Simulation summary

At the PBEsol level, NiGe (P2<sub>1</sub>3) (remark: doubtful: the average over energy may be far from the value at the Fermi level itself, and can even change the other way) shows a density of states N(E) averaged over approximately E<sub>F</sub> ± 0.2 eV of 0.427 states/eV per atom. At the AM05 level, CuSn<sub>5</sub> (Cmmm) shows a density of states N(E) averaged over approximately E<sub>F</sub> ± 0.2 eV of 0.485 states/eV per atom. According to LDA, Nb<sub>3</sub>S<sub>5</sub>Se (P3m1) has a density of states N(E) averaged over approximately E<sub>F</sub> ± 0.2 eV of 0.940 states/eV per atom. According to rVV10, Sn<sub>2</sub>TiSe<sub>4</sub>Te<sub>2</sub> (C2/m) (remark: doubtful: it relaxed to a cell whose proportions differ from the given one's by over 8%) has a density of states N(E) averaged over approximately E<sub>F</sub> ± 0.2 eV of 0.376 states/eV per atom, a shear modulus (VRH average) of 10.27 GPa, an E<sub>VRH</sub> of 27.04 GPa and a Poisson's ratio (Voigt–Reuss–Hill average) of 0.317.